formula & symmetry & functional & remark & average vF [10⁵ m/s] \\
\hline
AgMo & R-3m & DFT-PBEsol & doubtful & 6.054 \\